AsGeK (space group No. 186) / PBEsol on HSE06 bands+SOC / spherically averaged electron mobility μ<sub>n</sub> (300 K): 1770 cm²/(V s) / μ<sub>e</sub> in the basal plane at 300 K: 2106 cm²/(V s) / μ<sub>e</sub> along c at 300 K: 1099 cm²/(V s) / directionally averaged hole mobility at 300 K: 134.0 cm²/(V s) / hole mobility in the ab plane at 300 K: 54.27 cm²/(V s) / μ<sub>h</sub> along c at 300 K: 293.5 cm²/(V s)
ordered MgS<sub>0.5</sub>Se<sub>0.5</sub> (space group No. 115), -2.4% uniaxial strain along [001] / PBEsol on HSE06 bands+SOC / spherically averaged electron mobility μ<sub>n</sub> (300 K): 231.6 cm²/(V s) / electron mobility parallel to the applied stress at 300 K: 236.1 cm²/(V s) / average electron mobility perpendicular to the stress at 300 K: 229.3 cm²/(V s) / directionally averaged hole mobility at 300 K: 12.18 cm²/(V s) / hole mobility along the stress direction at 300 K: 10.41 cm²/(V s) / 300 K mobility of holes averaged over directions perpendicular to the stress: 13.06 cm²/(V s)
ordered W<sub>0.5</sub>Mo<sub>0.5</sub>S<sub>1.5</sub>Se<sub>0.5</sub> (space group No. 156), +1.2% uniaxial strain along [0001] / PBEsol on HSE06 bands+SOC / spherically averaged electron mobility μ<sub>n</sub> (300 K): 222.5 cm²/(V s) / electron mobility parallel to the applied stress at 300 K: 0.041 cm²/(V s) / average electron mobility perpendicular to the stress at 300 K: 333.8 cm²/(V s) / directionally averaged hole mobility at 300 K: 271.9 cm²/(V s) / hole mobility along the stress direction at 300 K: 170.5 cm²/(V s) / 300 K mobility of holes averaged over directions perpendicular to the stress: 322.6 cm²/(V s)
N<sub>4</sub>Zr<sub>3</sub> (space group No. 12) / PBEsol on HSE06 bands+SOC / spherically averaged electron mobility μ<sub>n</sub> (300 K): 80.59 cm²/(V s) / directionally averaged hole mobility at 300 K: 86.07 cm²/(V s)
HfLiPbRh (space group No. 216) / PBEsol on HSE06 bands+SOC / spherically averaged electron mobility μ<sub>n</sub> (300 K): 12.34 cm²/(V s) / directionally averaged hole mobility at 300 K: 82.74 cm²/(V s)
ZnSnP2 (space group P-4m2) / PBEsol on HSE06 bands+SOC (remark: doubtful) / spherically averaged electron mobility μ<sub>n</sub> (300 K): 1218 cm²/(V s) / μ<sub>e</sub> in the basal plane at 300 K: 1195 cm²/(V s) / μ<sub>e</sub> along c at 300 K: 1264 cm²/(V s) / μ<sub>n</sub> (∥ strain plane, avg., 300 K): 1195 cm²/(V s) / μ<sub>e</sub> at 300 K (⊥ strained plane): 1264 cm²/(V s) / directionally averaged hole mobility at 300 K: 238.3 cm²/(V s) [expt.: ZnSnP2 (phase not stated): hole mobility = 55 cm²/(V s) (5e+16 carriers per cm³, p-type)]
AlB<sub>2</sub>N<sub>3</sub> (space group No. 44) / PBEsol on HSE06 bands+SOC / spherically averaged electron mobility μ<sub>n</sub> (300 K): 711.8 cm²/(V s) / directionally averaged hole mobility at 300 K: 169.4 cm²/(V s)
GaN<sub>3</sub>Sc<sub>2</sub> (space group No. 139), -1% biaxial strain in the (001) plane / PBEsol on HSE06 bands+SOC / spherically averaged electron mobility μ<sub>n</sub> (300 K): 238.8 cm²/(V s) / μ<sub>n</sub> (∥ strain plane, avg., 300 K): 349.6 cm²/(V s) / μ<sub>e</sub> at 300 K (⊥ strained plane): 17.40 cm²/(V s) / directionally averaged hole mobility at 300 K: 169.7 cm²/(V s) / ⟨μ<sub>h</sub>⟩ in the strained plane (300 K): 210.1 cm²/(V s) / mobility of holes along the normal to the strained plane at T = 300 K: 89.01 cm²/(V s)
GaN<sub>4</sub>Sc<sub>2</sub>Y (space group No. 65) / PBEsol on HSE06 bands+SOC (remark: doubtful) / spherically averaged electron mobility μ<sub>n</sub> (300 K): 362.0 cm²/(V s) / μ<sub>n</sub> (∥ strain plane, avg., 300 K): 299.9 cm²/(V s) / μ<sub>e</sub> at 300 K (⊥ strained plane): 486.2 cm²/(V s) / directionally averaged hole mobility at 300 K: 141.2 cm²/(V s) / ⟨μ<sub>h</sub>⟩ in the strained plane (300 K): 155.9 cm²/(V s) / mobility of holes along the normal to the strained plane at T = 300 K: 111.7 cm²/(V s)
N (space group No. 71), at 3 GPa / PBEsol on HSE06 bands+SOC / spherically averaged electron mobility μ<sub>n</sub> (300 K): 42.32 cm²/(V s)
beta-BeO, +2% biaxial strain in the (110) plane / PBEsol on HSE06 bands+SOC / spherically averaged electron mobility μ<sub>n</sub> (300 K): 425.8 cm²/(V s) / μ<sub>n</sub> (∥ strain plane, avg., 300 K): 440.0 cm²/(V s) / μ<sub>e</sub> at 300 K (⊥ strained plane): 397.2 cm²/(V s)
ordered TiPtGe<sub>0.5</sub>Si<sub>0.5</sub> (space group No. 115) / PBEsol on HSE06 bands+SOC / spherically averaged electron mobility μ<sub>n</sub> (300 K): 94.85 cm²/(V s) / μ<sub>e</sub> in the basal plane at 300 K: 91.40 cm²/(V s) / μ<sub>e</sub> along c at 300 K: 101.8 cm²/(V s) / directionally averaged hole mobility at 300 K: 73.13 cm²/(V s) / hole mobility in the ab plane at 300 K: 72.90 cm²/(V s) / μ<sub>h</sub> along c at 300 K: 73.59 cm²/(V s)
rutile GeO<sub>2</sub>, +1.6% uniaxial strain along [110] / PBEsol on HSE06 bands+SOC / spherically averaged electron mobility μ<sub>n</sub> (300 K): 398.5 cm²/(V s) / electron mobility parallel to the applied stress at 300 K: 350.7 cm²/(V s) / average electron mobility perpendicular to the stress at 300 K: 422.4 cm²/(V s)
ordered AlAs<sub>0.5</sub>Sb<sub>0.5</sub> (space group No. 156), -0.5% biaxial strain in the (0001) plane / PBEsol on HSE06 bands+SOC / spherically averaged electron mobility μ<sub>n</sub> (300 K): 3133 cm²/(V s) / μ<sub>n</sub> (∥ strain plane, avg., 300 K): 3338 cm²/(V s) / μ<sub>e</sub> at 300 K (⊥ strained plane): 2723 cm²/(V s) / directionally averaged hole mobility at 300 K: 677.7 cm²/(V s) / ⟨μ<sub>h</sub>⟩ in the strained plane (300 K): 930.7 cm²/(V s) / mobility of holes along the normal to the strained plane at T = 300 K: 171.8 cm²/(V s)
ordered Ga<sub>0.5</sub>Al<sub>0.5</sub>Se<sub>0.5</sub>S<sub>0.5</sub> (space group No. 156) / PBEsol on HSE06 bands+SOC / spherically averaged electron mobility μ<sub>n</sub> (300 K): 53.28 cm²/(V s) / μ<sub>e</sub> in the basal plane at 300 K: 53.41 cm²/(V s) / μ<sub>e</sub> along c at 300 K: 53.00 cm²/(V s) / μ<sub>n</sub> (∥ strain plane, avg., 300 K): 53.41 cm²/(V s) / μ<sub>e</sub> at 300 K (⊥ strained plane): 53.00 cm²/(V s) / directionally averaged hole mobility at 300 K: 52.16 cm²/(V s)
Sc3GaN4 (space group C2/m) / PBEsol on HSE06 bands+SOC / spherically averaged electron mobility μ<sub>n</sub> (300 K): 369.7 cm²/(V s) / directionally averaged hole mobility at 300 K: 136.4 cm²/(V s)